Calculations on a complex of a C-for-O substitution and a F-for-O substitution in monoclinic hafnium oxide [P21/c] (charge 0, spin 1/2, on the O site with 4 Hf at a mean 2.20 Å and the O site with 3 Hf at a mean 2.08 Å, about C1 symmetry, nucleus: Hf with 5 O at 2.07 to 2.17 Å, 1 F at 2.21 Å and 1 C at 2.23 Å, 2.23 Å from the atom with the most spin) with DD-PBE0 on HSE06 geometries (remark: this charge is never the stable one) yield a site spin magnetisation (Voronoi-cell integration) of 0.065 electrons.
With HSE, we obtain for a S-vacancy complex in diamond cubic silicon (charge +1, spin 1/2, about Cs symmetry, nucleus: Si with 3 Si at 2.34 Å, with the most spin) a site spin magnetisation (Voronoi-cell integration) of 0.541 electrons, a PAW-sphere s spin population of the atom of 0.036 electrons, an atomic p spin population ρ_p (PAW sphere) of 0.179 electrons and a d-orbital spin population in the atom's PAW sphere of -0.002 electrons.
Calculations on a complex of an As-for-Si substitution and a vacant C site in 4H-silicon carbide [P63mc] (4H polytype, charge 0, spin 1/2, on the hexagonal site of Si and the quasi-cubic site of C, about Cs symmetry, nucleus: Si with 4 C at 1.88 to 1.89 Å, 3.05 Å from the atom with the most spin) with PBEsol on HSE06 geometries yield a site spin magnetisation (Voronoi-cell integration) of 0.018 electrons.
With PBEsol on HSE06 geometries, we obtain for Sb on N's site in beta-Si3N4 [P63/m] (charge -1, spin 1/2, on the N site with 3 Si at a mean 1.74 Å, about Cs symmetry, nucleus: Si with 3 N at 1.76 to 1.83 Å and 1 Sb at 2.36 Å, with the most spin) (remark: this charge is never the stable one) a site spin magnetisation (Voronoi-cell integration) of 0.310 electrons.